Ge(100)-(2×1), with one H on each dimer atom, etch step (*Ge)2(*GeH)GeH + N2O(g) → (*Ge)2GeH-O-*GeH + N2(g) (N2O inserting O into the Ge-Ge dimer bond), 1.28 nm² cell / transition-state theory on rev-vdW-DF2//r2SCAN+rVV10 (remark: r2SCAN+rVV10 missed its lab check on barriers; a lower path may exist) / log10 reaction rate (s⁻¹ per free site, from gas, 1 Torr, 25 °C) -18.7 / log10 reaction rate (s⁻¹ per free site, from gas, 1 Torr, 250 °C) -9.5 / log10 reaction rate (s⁻¹ per free site, from gas, 1 Torr, 600 °C) -4.4 / common logarithm of the rate coefficient in s⁻¹ for crossing the barrier from the adsorbed state at 25 °C -11.4
α-cristobalite SiO2(101) with a single-silanol surface concentration of 4.9 × 10¹⁴ cm⁻², reaction O-Si(SiCl3)Cl2* + H2O → O-SiCl2(OH)* + SiHCl3 (co-reactant's ligand exchange; following O-H* + Si2Cl6 → O-Si(SiCl3)Cl2* + HCl; the grafted Si is bonded to one O of the surface; SiCl3 = trichlorosilyl), in-plane supercell area of 1.63 nm² / transition-state theory on HSE06-D3(BJ)//r2SCAN+rVV10 with a ωB97M-V cluster correction (remark: r2SCAN+rVV10 missed its lab check on barriers; a higher saddle may lie on the way; other bonds change too) / log10 reaction rate (s⁻¹ per free site, from the gas, 1 Torr, 100 °C) -12.9 / log10 reaction rate (s⁻¹ per free site, from the gas, 1 Torr, 200 °C) -9.8 / log10 reaction rate (s⁻¹ per free site, from the gas, 1 Torr, 300 °C) -7.8 / log10 reaction rate (s⁻¹ per free site, from the gas, 1 Torr, 400 °C) -6.4 / common logarithm of the rate coefficient in s⁻¹ for reaction from the adsorbed state at T = 100 °C -10.5 / common logarithm of the rate coefficient in s⁻¹ for reaction from the adsorbed state at T = 200 °C -5.7
(2×1) Si(100) with one chlorine atom chemisorbed on each atom of the surface dimers, etch step Cl2(g) → Cl (on a further Si) + Cl (on a further Si and its neighbour Si), with the surface's Si-Si parted (the first reaction of Cl2 near the C-Si dimer bond of (*Si)2(*SiCl)CCl; C in place of the reacting Si atom), simulation cell of 1.18 nm² / transition-state theory on RPBE//r2SCAN+rVV10 (remark: r2SCAN+rVV10 missed its lab check on barriers; a higher saddle may lie on the way; a lower path may exist; another bond may react more easily) / log10 reaction rate (s⁻¹ per free site, from gas, 1 Torr, 25 °C) -24.8 / log10 reaction rate (s⁻¹ per free site, from gas, 1 Torr, 250 °C) -13.2 / log10 reaction rate (s⁻¹ per free site, from gas, 1 Torr, 600 °C) -6.9